At the r2SCAN meta-GGA level, Y2NiAuGa4 [#38] shows an unscreened plasma energy of the conduction electrons of 3.51 eV, a minimum Drude plasma frequency over polarization directions of 2.80 eV, a lowest plasmon energy ħω_pl of 14.07 eV, a solar absorptance of an opaque sample of 45 %, a daylight transmission at 10 nm thickness of 21 % and a hyperbolic window width of 0.00 eV.
According to r2SCAN+rVV10, AuCH5SBr3 [#1] has a computed band gap in the presence of spin-orbit coupling of 0.00 eV.
At the r2SCAN+rVV10 level, PdV2Te4 [I41/amd] shows a NN Pd–Te separation of 2.62 Å and a NN V–Te separation of 2.75 Å.
At the r2SCAN+rVV10 level, Cs2ReBr5F [#107] shows an ab-plane hole mass of 4.1 m0 and a hole effective mass along the c axis of 2.4 m0.
According to r2SCAN meta-GGA, GdLuV2O8 [I-4m2] has a μ_0M_s of 0.51 T.
According to r2SCAN+U, Tl3CdMn2F9 [#164] has a maximum sphere-projected spin moment of 4.24 μB.
At the r2SCAN+rVV10 level, Tl2CuPaSe4 [#10] shows an E(VB) − E(VB−1) of 0.58 eV.
According to r2SCAN+rVV10, HgICl2 [#2] has a distance to the convex hull of 68 meV/atom, a cohesive energy of 1.77 eV atom⁻¹, a ρ of 4.62 g/cm^3 and a formation energy per atom including spin-orbit coupling of -0.563 eV atom⁻¹.